Calculated properties

Cs2Pd2PtSe4 (Fmmm) (-1.5% biaxial strain in the (010) plane) was studied in r²SCAN, where its longest Cs bond length in the first coordination shell equals 4.301 Å and its lattice strain perpendicular to the (010) planes equals 1.166 %.

CsInBr3 (Imm2) (-4.5% biaxial strain in the (001) plane) was studied in r²SCAN, where its longest Cs bond length in the first coordination shell equals 3.849 Å and its lattice strain perpendicular to the (001) planes equals 2.461 %.

Within r²SCAN, CsAlS₂ (C2/c) (+2.4% strain applied along the [010] axis) is found to have a longest Cs bond length in the first coordination shell of 3.809 Å and a mean transverse strain ε_trans of -0.560 %.

CsRbK₂I₄ (P2/m) (under an applied pressure of 1 GPa) was studied in r²SCAN, where its longest Cs bond length in the first coordination shell equals 3.722 Å and its change in cell volume equals -7.149 %.